Computed values

At the r²SCAN+D3(BJ) level, β-tetrabromogermane (at 3 GPa) (remark: doubtful) shows a me* of 2.18 m₀.
According to DFT-PBEsol, chalcopyrite zinc tin diphosphide (+0.8% biaxial strain in the (100) plane) has a me* of 0.06 m₀.
At the DFT (LDA) level, tetragonal lead(II) titanate (remark: doubtful) shows a me* of 0.66 m₀.
At the DFT-PBEsol level, Pb3ZrTi2O9 (Cm) (+0.5% biaxial strain in the (001) plane) (remark: doubtful) shows a me* of 0.86 m₀.
According to DFT-PBE, trigonal Sn5Zn3S7Se (P3m1) (remark: doubtful: the gap is so narrow that the bands may be inverted) has a me* of 1.07 m₀.
At the PBE+D3(BJ) level, tetragonal ZnSnO2 (P4mm) (remark: doubtful) shows a me* of 0.32 m₀.
At the DFT-PBEsol level, monoclinic SnSiO4 (C2) (+1.5% uniaxial strain along [010]) shows a me* of 0.64 m₀.
At the PBE+D3(BJ) level, trigonal InGa3Se4 (P3m1) shows a me* of 0.09 m₀.
Experimentally, BaTiO3 (P4mm) has an electron mass of 6.5 m_e (n-type). At the LAK level, tetragonal BaTiO3 (P4mm) (+1.5% biaxial strain in the (100) plane) shows a me* of 0.75 m₀.
At the DFT-PBEsol level, trigonal In3Ga2AlP6 (P3m1) shows a me* of 0.11 m₀.
At the DFT-r2SCAN level, rhombohedral Li2BiNbO6 (R-3) shows a me* of 0.66 m₀.
According to DFT-PBEsol, monoclinic In3AlB2N6 (Cm) (on the lattice of Ga3AlB2N6) has a me* of 0.39 m₀.
At the optB88-vdW level, rhombohedral SnGeSTe (R3m) (+2.25% shear strain between [1-100] and [0001]) shows a me* of 0.20 m₀.
At the r²SCAN+D3(BJ) level, orthorhombic InB3N3As (Pmm2) (remark: doubtful) shows a me* of 0.60 m₀.
According to DFT-r2SCAN, Pb2Se2VO8Cl (P21) (remark: doubtful) has a me* of 1.90 m₀.
According to DFT-PBEsol, layered lithium cobalt dioxide (-1% biaxial strain in the (11-20) plane) has a me* of 1.52 m₀.
Experiment gives unstrained TiO2 (anatase, I41/amd) an electron mass of 1 m_e (approximate). According to GFN1-xTB (tight binding), titanium(IV) oxide(B) (+1.2% biaxial strain in the (010) plane) (remark: doubtful) has a me* of 2.51 m₀.
At the DFT-PBE level, Mg4S2SeTe (Imma) (Imma order with 62% unlike pairs) shows a me* of 0.27 m₀.
At the DFT-PBEsol level, M'-type lutetium orthotantalate (+1% uniaxial strain along [010]) shows a me* of 1.92 m₀.
According to DFT-PBE, tetragonal Hf3ZrO8 (P-4m2) (+2% biaxial strain in the (100) plane, other dimensions held) has a me* of 1.11 m₀.
According to DFT-PBE, orthorhombic AgTa3O8 (Pmmn) has a me* of 1.12 m₀.
According to DFT (LDA), trigonal ScGe2SbTe5 (P3m1) has a me* of 0.26 m₀.
At the DFT-PBEsol level, MgSiAs2O8 (Amm2) shows a me* of 0.39 m₀.
According to r²SCAN+rVV10, trigonal HfZrSnO6 (P3m1) (at 15 GPa) has a me* of 0.80 m₀.
At the DFT-PBEsol level, orthorhombic Pt3ZnO6 (Cmmm) (remark: doubtful) shows a me* of 1.40 m₀.
At the DFT-PBEsol level, SnGeSi2O8 (C2) shows a me* of 0.60 m₀.
At the DFT-PBE level, orthorhombic Li2GaAlO4 (C222_1) (+2% biaxial strain in the (001) plane) shows a me* of 0.45 m₀.
According to DFT-r2SCAN, delta-MgB2H8 (-1% biaxial strain in the (100) plane) has a me* of 0.59 m₀.
According to DFT-PBE, orthorhombic HfZr3O8 (Pmm2) (+2% biaxial strain in the (001) plane) has a me* of 0.80 m₀.
According to DFT-PBEsol, rhombohedral magnesium orthotellurate (Mg3TeO6) (R-3) has a me* of 0.41 m₀.
According to DFT (LDA), trigonal Al4PAs3 (P3m1) has a me* of 0.33 m₀.
According to DFT-PBEsol, cubic CdZnSc4O8 (F-43m) has a me* of 0.38 m₀.